First-principles data

According to HISS, a neutral O vacancy (site 2 of 6) in triclinic In2CrMnO6 [#1] (30-atom cell) has a theoretical largest Eg near the Fermi energy of 1.302 eV, a theoretical ε(lowest unoccupied) − ε(highest occupied) of 1.302 eV, a M_tot per cell of 21 μB and a largest local magnetic moment (spin contribution) of 4.198 μB.
At the DFT-r2SCAN level, rhombohedral Sc4Ru3Ga [#166] shows an electronic DOS in a window of about ±0.2 eV centered on the Fermi energy of 0.478 states/eV per atom.
At the optB88-vdW level, Pb incorporated on the In sublattice in tetragonal Ba4ZnIn2 [#139] (1 in 8) (remark: doubtful: it includes the strain energy of another functional's geometry) shows an energy of substitution of -0.36 eV.
At the optB88-vdW level, V4C3Si [P63/mmc] (remark: doubtful: it includes the strain energy of another functional's geometry) shows a formation enthalpy of -0.56 eV/atom.
At the DFT-PBEsol level, a (110) film of CdZnS2 (about 10 Å thick ({21-30} on the underlying hexagonal axes), with O for the outermost S) shows a theoretical band gap of 1.76 eV.
At the HSEsol level, orthorhombic K2Pd3Te4 [#69] shows a theoretical minimum direct band gap of 1.098 eV.
At the HISS level, orthorhombic KCO2H(100) surface [#63] (11.7 Å film) shows an ionization potential (IP) of 8.75 eV.
At the r2SCAN+rVV10 level, a two-dimensional (2D) nanosheet of triclinic NbSe2IBr [#2] (4 layers) shows a cleavage energy Ecl of 0.26 J/m2.